First-principles data

Crystal; Space group; System; Functional; Remark; Result
gas-phase electron-impact reaction e + Mn(O2CH) → Mn + O2CH⁺ + 2e with rearrangement of the cation; -; -; CCSD(T)//ωB97X-D3(BJ); not checked against measurements; thermochemical reaction threshold ΔE(0 K) 11.37 eV
gas-phase reaction Hf(MeCp)H3 → Hf(MeCp)H2 + H; -; -; a collision-limit estimate on ωB97M-V//PBE0-D3(BJ); not checked against measurements; "maximum possible log10 k∞ at 200 °C, k∞ in s⁻¹ -19.5; maximum possible log10 k∞ at 300 °C, k∞ in s⁻¹ -13.1; maximum possible log10 k∞ at 400 °C, k∞ in s⁻¹ -8.5"
the aqueous reaction HCl + Si(OH)3(OAl(OH)2(H2O)) → Si(OH)4 + AlCl(OH)2(H2O); -; undissociated molecules at 1 mol/L in pure water, no explicit solvent; PBE0-D3(BJ)/SMD//B3LYP-D4; checked against only a few measurements; change in Gibbs energy on reaction at 25 °C -23.4 kJ mol⁻¹
decomposition Si3H8* → SiH3SiH2SiH2* + H* over Si-terminated IrSi(011), indexed with b < a < c; -; -; optB88-vdW//rev-vdW-DF2; "not checked against measurements; an adsorbate has partly split"; reaction energy for separately adsorbed reactants and products -1.85 eV
the gas-phase reaction GeH2(NMe2)2 → GeH(NMe2)2 + H; -; -; a collision-limit estimate on ωB97M(2)//PBE0-D3(BJ); not checked against measurements; "maximum possible log10 k∞ at 200 °C, k∞ in s⁻¹ -20.4; maximum possible log10 k∞ at 300 °C, k∞ in s⁻¹ -13.8; maximum possible log10 k∞ at 400 °C, k∞ in s⁻¹ -9.1"
t-ZrO2:Cr (P42/nmc) with 6.25% Cr on the cation sublattice and 1.56% charge-compensating V_O on the O sublattice; -; zero external stress, random alloy modelled by one Zr30Cr2O63 SQS; r²SCAN+rVV10; not checked against measurements; mean high-frequency relative permittivity 5.10
O vacancy near the HfO2/SiO2/Si0.75Ge0.25(001) interface (Si0.75Ge0.25 strained to Si); -; 0.7 Å into the amorphous SiO2 from interface 1, the upper (001) face of Si0.75Ge0.25 against SiO2, total charge 0, reaction: Si-Si + H2 → Si-H + H-Si; r²SCAN+rVV10; "one path at one site in one model; the reactants have a lower arrangement; not checked against measurements"; ΔEIS vs. neutral site + H2(g) 0.38 eV
an O vacancy with added 2 H near the interface of amorphous Al2O3 on amorphous InGaZnO4; -; 6.4 Å into the amorphous InGaZnO4 from interface 1; HISS; "one site in one model; shallow levels aren't counted; the passivant doesn't stay bonded at the defect; includes a wider rearrangement of the stack; its depth differs with its charge"; "stable charge state at the a-InGaZnO4 VBM 4 e; stable charge state with the Fermi level at the conduction band minimum of a-InGaZnO4 2 e"
amorphous In-Zn oxide (In:Zn = 5:1); -; "O atom (bonded to 3 In and 1 Zn; to 2 In and 1 Zn without the defect; 3.51 Å from the defect) at interstitial H (charge -1; as H on metal; nearest metals In at 1.9 Å, In at 2.3 Å, Zn at 2.6 Å, Zn at 2.9 Å and In at 3.2 Å)"; r2SCAN; "such values missed their lab check; a learned potential made the glass; usually not the lowest form at this charge"; "¹⁷O quadrupolar coupling constant C_Q -1.75 MHz; ηQ 0.88"
zinc-blende InP; F-43m; vacancy of In next to a vacancy of P, charge -1, spin 1/2, about C3v symmetry, nucleus: P with 4 In at 2.53 to 2.61 Å, 2.53 Å from the atom with the most spin, mean of 6 alike; PBEsol on HSE06 geometries; "this charge is never the stable one; the isotropic part lacks core polarization; in a test radical the isotropic part was over 25% off the all-electron value"; "³¹P isotropic hyperfine interaction a_iso 10.1 MHz; b(³¹P) (A∥ = a + 2b) 5.99 MHz"
perovskite-phase SrTiO3 with Ba occupying 3 of the Sr sites in 4 formula units; -; lowest arrangement found, (001) film at +2% biaxial strain, space group Pmm2, pseudocubic axes a ≤ b, single domain at 0 K and fixed strain; r²SCAN+rVV10 with PBEsol's Born charges and ε∞; "this method missed its lab check; for one orientation of the dopants; the cell is polar, so this may be a frozen ferroelectric's response; omits the quantum motion that keeps real SrTiO3 non-polar"; "mean zero-frequency dielectric permittivity ε(0) 61.6; out-of-plane static dielectric constant 118; a-axis static dielectric constant 33.4; static relative permittivity along the b axis 33.4; static relative permittivity along the c axis 118"
gas-phase electron-impact dissociative ionization e + WHCl2 → WHCl⁺ + Cl + 2e; -; -; CCSD(T)//ωB97X-D3(BJ); not checked against measurements; thermochemical reaction threshold ΔE(0 K) 12.65 eV